DFT results

Within DFT (r2SCAN), orthorhombic LaCoAl₄ [Cmcm] is found to have a crystal density of 4.630 g/cm³, a mean nearest-neighbour distance of 2.582 angstrom, a lattice parameter along the a axis of 4.132 angstrom, a cell parameter along the b axis of 16.04 angstrom, a cell length c of 6.618 angstrom and an average first-shell bond length around the Al site of 2.849 angstrom. Experimentally, LaCoAl4 (orthorhombic, Pmma) has a density of 4.61 g/cm³.
orthorhombic LuFeGe₂ [Cmcm] (lattice fixed to that of YFeGe₂) was studied in DFT (PBEsol), where its computed band gap equals 0.00 eV.
Within DFT (r2SCAN), antiperovskite Ni₃GaC is found to have a formation energy of -0.09 eV atom⁻¹.
Within rSCAN, orthorhombic SnGeSeTe [Pmmm] (at 4 GPa) is found to have a computed band gap of 0.00 eV.